Relaxed structures from a DFT study of the reaction SiH3CH3(g) → SiH2CH3* + H* (dissociative adsorption) at the two atoms of one dimer (bare Si and bare Si) on clean Si(001)-2×1, with one Ga atom in the nearest like top site that isn't bonded to the site

They can include metastable forms and reference structures, such as a clean host or a free molecule. Learned potentials proposed many of the starting structures, and made any amorphous part.

A slab (CGaH38Si112, net moment 1 μB), relaxed in r2SCAN+rVV10 with the first 64 atoms held:
152
Lattice="15.3748 0 0 0 15.3748 0 0 0 27.5" pbc="T T F"
H 1.922 0.789 6
H 5.766 0.789 6
H 9.609 0.789 6
H 13.453 0.789 6
H 1.922 3.055 6
H 5.766 3.055 6
H 9.609 3.055 6
H 13.453 3.055 6
H 1.922 4.633 6
H 5.766 4.633 6
H 9.609 4.633 6
H 13.453 4.633 6
H 1.922 6.899 6
H 5.766 6.899 6
H 9.609 6.899 6
H 13.453 6.899 6
H 1.922 8.476 6
H 5.766 8.476 6
H 9.609 8.476 6
H 13.453 8.476 6
H 1.922 10.742 6
H 5.766 10.742 6
H 9.609 10.742 6
H 13.453 10.742 6
H 1.922 12.32 6
H 5.766 12.32 6
H 9.609 12.32 6
H 13.453 12.32 6
H 1.922 14.586 6
H 5.766 14.586 6
H 9.609 14.586 6
H 13.453 14.586 6
Si 1.922 1.922 6.968
Si 5.766 1.922 6.968
Si 9.609 1.922 6.968
Si 13.453 1.922 6.968
Si 1.922 5.766 6.968
Si 5.766 5.766 6.968
Si 9.609 5.766 6.968
Si 13.453 5.766 6.968
Si 1.922 9.609 6.968
Si 5.766 9.609 6.968
Si 9.609 9.609 6.968
Si 13.453 9.609 6.968
Si 1.922 13.453 6.968
Si 5.766 13.453 6.968
Si 9.609 13.453 6.968
Si 13.453 13.453 6.968
Si 0 1.922 8.327
Si 3.844 1.922 8.327
Si 7.687 1.922 8.327
Si 11.531 1.922 8.327
Si 0 5.766 8.327
Si 3.844 5.766 8.327
Si 7.687 5.766 8.327
Si 11.531 5.766 8.327
Si 0 9.609 8.327
Si 3.844 9.609 8.327
Si 7.687 9.609 8.327
Si 11.531 9.609 8.327
Si 0 13.453 8.327
Si 3.844 13.453 8.327
Si 7.687 13.453 8.327
Si 11.531 13.453 8.327
Si 3.885 -0.001 9.669
Si 7.655 0.003 9.679
Si 11.565 0.002 9.695
Si 15.339 0 9.688
Si 3.883 3.845 9.692
Si 7.658 3.836 9.707
Si 11.558 3.84 9.689
Si 15.33 3.846 9.67
Si 3.892 7.689 9.672
Si 7.651 7.687 9.678
Si 11.567 7.691 9.693
Si 15.344 7.69 9.69
Si 3.873 11.528 9.686
Si 7.647 11.531 9.69
Si 11.57 11.531 9.674
Si 15.33 11.529 9.669
Si 1.937 0 10.937
Si 1.905 3.844 10.933
Si 1.944 7.687 10.938
Si 1.902 11.527 10.938
Si 9.619 11.515 10.942
Si 9.601 0.02 10.963
Si 9.618 3.83 10.993
Si 9.599 7.673 10.95
Si 5.764 0.002 11.113
Si 13.457 0.007 11.15
Si 13.454 3.858 11.117
Si 5.767 7.682 11.123
Si 13.46 7.693 11.144
Si 5.755 11.514 11.143
Si 13.454 11.525 11.117
Si 5.764 3.857 11.16
Si 9.624 13.454 12.249
Si 1.918 1.923 12.262
Si 1.926 5.763 12.262
Si 9.584 5.767 12.291
Si 1.924 9.607 12.268
Si 9.613 9.602 12.276
Si 1.918 13.451 12.259
Si 9.601 1.893 12.363
Si 5.741 1.907 12.531
Si 13.469 1.948 12.533
Si 13.444 5.771 12.538
Si 5.772 9.59 12.549
Si 13.451 9.621 12.546
Si 13.472 13.436 12.526
Si 5.727 13.454 12.513
Si 5.79 5.791 12.562
Si 7.754 13.44 13.738
Si 3.728 1.815 13.793
Si 7.716 1.918 13.829
Si 0.108 2.047 13.798
Si 0.103 5.657 13.78
Si 11.415 5.671 13.778
Si 3.747 5.881 13.792
Si 7.797 5.909 13.832
Si 3.743 9.494 13.803
Si 7.793 9.463 13.817
Si 0.103 9.724 13.799
Si 11.419 9.704 13.791
Si 0.109 13.342 13.796
Si 11.45 13.341 13.765
Si 3.725 13.564 13.798
Si 11.504 2.141 13.86
Si 0.976 0.008 14.525
Si 10.753 0.057 14.513
Si 2.862 3.854 14.528
Si 0.985 7.687 14.512
Si 2.862 11.525 14.533
Si 8.693 11.468 14.513
Ga 8.709 3.901 14.742
Si 10.612 7.683 14.693
Si 8.462 15.354 14.845
Si 10.911 11.538 15.241
Si 3.199 0.004 15.255
Si 0.636 3.859 15.256
Si 3.2 7.683 15.255
Si 8.297 7.698 15.319
Si 0.636 11.533 15.264
Si 11.074 3.921 15.351
H 13.522 6.83 15.949
H 11.284 7.684 16.352
H 13.434 9.819 16.601
Si 12.697 7.494 16.984
C 13.322 9.167 17.469
H 14.303 9.064 17.94
H 12.413 6.594 18.123
H 12.651 9.656 18.175

A slab (CGaH38Si112, net moment 1 μB), relaxed in r2SCAN+rVV10 with the first 64 atoms held:
152
Lattice="15.3748 0 0 0 15.3748 0 0 0 27.5" pbc="T T F"
H 1.922 0.789 6
H 5.766 0.789 6
H 9.609 0.789 6
H 13.453 0.789 6
H 1.922 3.055 6
H 5.766 3.055 6
H 9.609 3.055 6
H 13.453 3.055 6
H 1.922 4.633 6
H 5.766 4.633 6
H 9.609 4.633 6
H 13.453 4.633 6
H 1.922 6.899 6
H 5.766 6.899 6
H 9.609 6.899 6
H 13.453 6.899 6
H 1.922 8.476 6
H 5.766 8.476 6
H 9.609 8.476 6
H 13.453 8.476 6
H 1.922 10.742 6
H 5.766 10.742 6
H 9.609 10.742 6
H 13.453 10.742 6
H 1.922 12.32 6
H 5.766 12.32 6
H 9.609 12.32 6
H 13.453 12.32 6
H 1.922 14.586 6
H 5.766 14.586 6
H 9.609 14.586 6
H 13.453 14.586 6
Si 1.922 1.922 6.968
Si 5.766 1.922 6.968
Si 9.609 1.922 6.968
Si 13.453 1.922 6.968
Si 1.922 5.766 6.968
Si 5.766 5.766 6.968
Si 9.609 5.766 6.968
Si 13.453 5.766 6.968
Si 1.922 9.609 6.968
Si 5.766 9.609 6.968
Si 9.609 9.609 6.968
Si 13.453 9.609 6.968
Si 1.922 13.453 6.968
Si 5.766 13.453 6.968
Si 9.609 13.453 6.968
Si 13.453 13.453 6.968
Si 0 1.922 8.327
Si 3.844 1.922 8.327
Si 7.687 1.922 8.327
Si 11.531 1.922 8.327
Si 0 5.766 8.327
Si 3.844 5.766 8.327
Si 7.687 5.766 8.327
Si 11.531 5.766 8.327
Si 0 9.609 8.327
Si 3.844 9.609 8.327
Si 7.687 9.609 8.327
Si 11.531 9.609 8.327
Si 0 13.453 8.327
Si 3.844 13.453 8.327
Si 7.687 13.453 8.327
Si 11.531 13.453 8.327
Si 7.655 0.003 9.68
Si 11.566 0.002 9.695
Si 15.339 0 9.689
Si 3.883 3.845 9.693
Si 7.659 3.836 9.707
Si 11.558 3.84 9.69
Si 15.33 3.846 9.67
Si 3.892 7.689 9.672
Si 7.65 7.687 9.677
Si 11.567 7.69 9.693
Si 15.344 7.69 9.69
Si 3.872 11.528 9.686
Si 7.644 11.532 9.689
Si 11.57 11.532 9.674
Si 15.331 11.529 9.669
Si 3.885 15.373 9.669
Si 1.904 3.844 10.935
Si 1.944 7.685 10.938
Si 9.599 7.673 10.948
Si 1.902 11.526 10.938
Si 9.615 11.519 10.939
Si 1.937 15.372 10.938
Si 9.602 0.022 10.964
Si 9.618 3.832 10.994
Si 5.764 0.001 11.113
Si 13.455 3.857 11.118
Si 5.767 7.682 11.123
Si 13.46 7.693 11.144
Si 5.754 11.513 11.143
Si 13.455 11.526 11.116
Si 13.457 0.006 11.151
Si 5.765 3.856 11.16
Si 1.918 1.921 12.261
Si 1.925 5.763 12.266
Si 9.588 5.77 12.294
Si 1.924 9.607 12.267
Si 9.609 9.606 12.268
Si 1.917 13.449 12.261
Si 9.626 13.455 12.251
Si 9.604 1.895 12.364
Si 5.742 1.906 12.53
Si 13.469 1.947 12.534
Si 13.446 5.77 12.538
Si 5.771 9.589 12.55
Si 13.452 9.622 12.542
Si 13.472 13.435 12.528
Si 5.727 13.453 12.515
Si 5.792 5.791 12.562
Si 7.756 13.438 13.739
Si 3.728 1.812 13.792
Si 7.717 1.917 13.828
Si 0.108 2.042 13.798
Si 0.1 5.655 13.788
Si 11.421 5.671 13.782
Si 3.75 5.879 13.793
Si 7.799 5.909 13.831
Si 3.742 9.492 13.803
Si 7.794 9.465 13.815
Si 0.104 9.72 13.795
Si 11.415 9.711 13.776
Si 0.109 13.337 13.8
Si 11.45 13.34 13.769
Si 3.724 13.559 13.799
Si 11.505 2.14 13.864
Si 0.976 0.004 14.526
Si 10.752 0.056 14.517
Si 2.864 3.852 14.527
Si 0.981 7.685 14.521
Si 2.857 11.522 14.534
Si 8.698 11.467 14.515
Ga 8.713 3.899 14.74
Si 10.618 7.69 14.679
Si 8.459 15.354 14.849
Si 10.919 11.531 15.242
Si 3.2 0.002 15.254
Si 0.637 3.853 15.257
Si 3.199 7.681 15.255
Si 8.305 7.699 15.315
Si 0.633 11.525 15.263
Si 11.078 3.922 15.354
H 13.412 6.53 16.228
H 11.298 7.7 16.344
H 13.349 8.969 16.401
Si 12.764 7.693 16.873
C 12.621 7.56 18.716
H 12.122 6.633 18.999
H 12.063 8.402 19.126
H 13.62 7.561 19.158
